Within r2SCAN meta-GGA, Gd4Ga2O9 (P21/c) is found to have a density of 6.98 g cm⁻³, an energy above the lowest-energy combination of other phases of 27 meV atom⁻¹ and an atomization energy per atom of 6.35 eV per atom.
Within r2SCAN+rVV10, Ge2TeS2 (Cc) is found to have a density of 3.44 g cm⁻³, an energy above the lowest-energy combination of other phases of 159 meV atom⁻¹ and an atomization energy per atom of 3.46 eV per atom.
Within r2SCAN meta-GGA, Fe5SiB2 (I4/mcm) is found to have a density of 6.92 g cm⁻³, an energy above the lowest-energy combination of other phases of -3 meV atom⁻¹, an atomization energy per atom of 5.31 eV per atom and a DOS at the Fermi level of 0.52 per eV per atom.
Within r2SCAN meta-GGA, Ca2Hf3O8 (C2/m) is found to have a density of 6.75 g cm⁻³, an energy above the lowest-energy combination of other phases of 62 meV atom⁻¹ and an atomization energy per atom of 7.16 eV per atom.
CaCu3Ge4O12 (Im-3) was studied in r2SCAN+U+rVV10, where its density equals 6.34 g cm⁻³ and its energy above the lowest-energy combination of other phases equals 17 meV atom⁻¹.
CsLiCl2 (P4/nmm) was studied in r2SCAN meta-GGA, where its density equals 3.07 g cm⁻³, its energy above the lowest-energy combination of other phases equals 7 meV atom⁻¹ and its atomization energy per atom equals 3.38 eV per atom.
HfNb2C2 (Immm) was studied in r2SCAN meta-GGA, where its density equals 9.28 g cm⁻³, its energy above the lowest-energy combination of other phases equals 45 meV atom⁻¹, its atomization energy per atom equals 7.63 eV per atom and its DOS at the Fermi level equals 0.27 per eV per atom.
Measurements on TiSi2 (Cmcm) find a density of 3.9 g/cm³ (C49). C49 TiSi2 (Cmcm) was studied in r2SCAN meta-GGA, where its density equals 4.07 g cm⁻³, its energy above the lowest-energy combination of other phases equals -16 meV atom⁻¹, its atomization energy per atom equals 5.22 eV per atom and its DOS at the Fermi level equals 0.24 per eV per atom.
PdPt2Zn8 (Immm) was studied in r2SCAN meta-GGA, where its density equals 10.57 g cm⁻³, its energy above the lowest-energy combination of other phases equals 27 meV atom⁻¹, its atomization energy per atom equals 2.89 eV per atom and its DOS at the Fermi level equals 0.26 per eV per atom.
YFeH4 (Cmcm) was studied in r2SCAN+rVV10, where its density equals 5.11 g cm⁻³, its energy above the lowest-energy combination of other phases equals 46 meV atom⁻¹ and its atomization energy per atom equals 3.57 eV per atom.
AlGeTe (R-3m) was studied in optB86b-vdW, where its density equals 4.43 g cm⁻³ and its energy above the lowest-energy combination of other phases equals -29 meV atom⁻¹.
Within r2SCAN meta-GGA, ZnAlPSe (R3m) is found to have a density of 3.91 g cm⁻³, an energy above the lowest-energy combination of other phases of 9 meV atom⁻¹ and an atomization energy per atom of 3.53 eV per atom.
Co8Zn (I4/mmm) was studied in r2SCAN meta-GGA, where its density equals 8.96 g cm⁻³, its energy above the lowest-energy combination of other phases equals 32 meV atom⁻¹, its atomization energy per atom equals 4.35 eV per atom and its DOS at the Fermi level equals 0.60 per eV per atom.
Within r2SCAN meta-GGA, Sc3CrC4 (Immm) is found to have a density of 4.23 g cm⁻³, an energy above the lowest-energy combination of other phases of -32 meV atom⁻¹, an atomization energy per atom of 6.30 eV per atom and a DOS at the Fermi level of 0.07 per eV per atom.
Mg7In5 (C2/m) was studied in r2SCAN meta-GGA, where its density equals 4.46 g cm⁻³, its energy above the lowest-energy combination of other phases equals 46 meV atom⁻¹, its atomization energy per atom equals 2.08 eV per atom and its DOS at the Fermi level equals 0.38 per eV per atom.
Within r2SCAN meta-GGA, Ta5Mn4Ru (P4/mmm) is found to have a density of 14.10 g cm⁻³, an energy above the lowest-energy combination of other phases of 2 meV atom⁻¹, an atomization energy per atom of 6.09 eV per atom and a DOS at the Fermi level of 0.28 per eV per atom.
Within r2SCAN meta-GGA, NiPdSn2 (P-3m1) is found to have a density of 9.02 g cm⁻³, an energy above the lowest-energy combination of other phases of 13 meV atom⁻¹, an atomization energy per atom of 4.16 eV per atom and a DOS at the Fermi level of 0.46 per eV per atom.
Within r2SCAN meta-GGA, FeNi4Zn3 (P4/mmm) is found to have a density of 8.75 g cm⁻³, an energy above the lowest-energy combination of other phases of 17 meV atom⁻¹, an atomization energy per atom of 3.66 eV per atom and a DOS at the Fermi level of 0.43 per eV per atom.
Within r2SCAN+rVV10, ScSbTe3 (Pnma) is found to have a density of 5.62 g cm⁻³, an energy above the lowest-energy combination of other phases of 21 meV atom⁻¹ and an atomization energy per atom of 3.67 eV per atom.
Within r2SCAN meta-GGA, Sc3RhAl3Si2 (P-62m) is found to have a density of 4.08 g cm⁻³, an energy above the lowest-energy combination of other phases of -45 meV atom⁻¹, an atomization energy per atom of 5.08 eV per atom and a DOS at the Fermi level of 0.31 per eV per atom.
Within r2SCAN meta-GGA, PrAu2Al (Pnma) is found to have a density of 10.69 g cm⁻³, an energy above the lowest-energy combination of other phases of 11 meV atom⁻¹ and a DOS at the Fermi level of 0.44 per eV per atom.
Within r2SCAN meta-GGA, BaSr2Br6 (P-31m) is found to have a density of 3.62 g cm⁻³, an energy above the lowest-energy combination of other phases of 49 meV atom⁻¹ and an atomization energy per atom of 3.93 eV per atom.
In the lab, Ca[B(OH)4]2·2H2O (P2/c) shows a density of 1.88 g/cm³ (hexahydroborite). Ca[B(OH)4]2·2H2O (P2/c) was studied in r2SCAN+rVV10, where its density equals 2.00 g cm⁻³, its energy above the lowest-energy combination of other phases equals 3 meV atom⁻¹ and its atomization energy per atom equals 4.47 eV per atom.
Within r2SCAN meta-GGA, Ti3SiC (Cmcm) is found to have a density of 4.51 g cm⁻³, an energy above the lowest-energy combination of other phases of 8 meV atom⁻¹, an atomization energy per atom of 6.13 eV per atom and a DOS at the Fermi level of 0.61 per eV per atom.